Computed values

Mg$_{3}$Al$_{2}$O$_{6}$ in R3m, under biaxial strain of +0.8% in the (0001) plane; rigid-ion Morse (force field); atomic volume: 10.6 Å^3/atom
Hg$_{2}$BiCl in R3m, at 0.5 GPa; PBE+D4; density of states N(E) averaged over approximately E$_{F}$ ± 0.2 eV: 0.295 states/eV per atom
zirconium oxide in P4$_{2}$/nmc, under biaxial strain of +1.5% in the (110) plane; GGA-PBE; strain energy: 4.984 meV per atom; mean in-plane stress σ$_{∥}$ (positive = tensile): 4.844 GPa
PbSiGe$_{6}$ in Amm2, uniaxially strained by -0.8% along [010]; PBEsol+D3; atomic volume: 24.2 Å^3/atom
LaScBi2O6 in R3; GGA-PBE; CBM effective mass: 0.96 m₀
WTiS$_{3}$Se in P3m1; PBE+D3(BJ) (remark: doubtful); density of states N(E) averaged over approximately E$_{F}$ ± 0.2 eV: 0.189 states/eV per atom
SrCaNb$_{2}$O$_{6}$ in P4/mmm; GGA-PBE; lowest zone-center optical phonon frequency (negative if imaginary): -147.2 cm-1
tungsten disulphide, isolated sheet, biaxially strained in plane by +3%; revPBE; CBM depth below vacuum: 4.27 eV